NaVMoO₆ (P3) by r2SCAN, harmonic -> r2SCAN-calculated lowest optical vibrational frequency at Γ (minus sign for imaginary modes) 157 cm^-1, highest q = 0 phonon frequency from the analytic part of the r2SCAN dynamical matrix 880 cm^-1, r2SCAN minimum phonon frequency ω_min over cell-doubling modes (< 0 if imaginary) 52 cm^-1, softest unstable phonon frequency calculated with the r2SCAN functional (negative, or 0 if there is none) 0 cm^-1, maximum phonon frequency (r2SCAN) 902 cm^-1, mean vibrational frequency from the r²SCAN functional 394 cm^-1
CaSnN₂ (Pna2₁) by r²SCAN -> magnetic moment 0.0 μB per atom
Tc₃Ge₇ (Cmcm), without spin polarization by r²SCAN -> average volume per atom 16 Å^3/atom
KBeAs (P6₃/mmc) by HSE06 -> theoretical smallest valence-to-conduction band separation at the same k-point 1.83 eV
Na₂TiO₃ (C2/m) by r²SCAN -> ΔH_f -2.7 eV atom⁻¹; vs observed: Na2TiO3 (phase not stated): formation enthalpy = -1591.2 kJ/mol (298 K)
YThSb2Te2 (P4mm) by r2SCAN+rVV10 -> average volume per atom 29 Å^3/atom
Ba₂CaI₃Br₃ (P6̄2m) by r2SCAN, of the electrons alone, at long wavelengths -> Δn 0.019, refraction index 2.012
Zr₇NbGa₄ (P3̄m1) by PBEsol -> crystal density 7.38 g/cm3, DOS(E_F) 0.73 per eV per atom
Lu₄S₅ (I4/m) by PBEsol -> magnetic moment 0.0 μB per atom
CsKPt (P63/mmc) by r2SCAN+rVV10 -> magnetic moment 0.0 μB per atom
RbIrTe₂ (R3̄m), temperature: 300 by self-consistent phonons (a learned potential corrected by r2SCAN+rVV10, on DFT's structure as the potential relaxed it when warm) -> lowest static phonon frequency in the supercell at room temperature (SCPH, r2SCAN-corrected potential) 26 cm^-1, SCPH static frequency of the lowest cell-doubling phonon at room temperature with an r2SCAN-corrected MLIP 26 cm^-1, static frequency of the lowest Γ-point optical phonon at room temperature from SCPH with an r2SCAN-corrected potential 64 cm^-1, static frequency of the softest zone-centre optic mode, when that mode is polar, from SCPH at room temperature using an r²SCAN-corrected interatomic potential 64 cm^-1, anharmonicity score σ^A at room temperature from SCPH using an r2SCAN+rVV10-corrected MLIP 0.19, equilibrium volume at room temperature (SCPH, r2SCAN-corrected MLIP) 29.22 Å^3/atom
KMgP (P4/nmm) by HSE06 -> theoretical smallest valence-to-conduction band separation at the same k-point 2.63 eV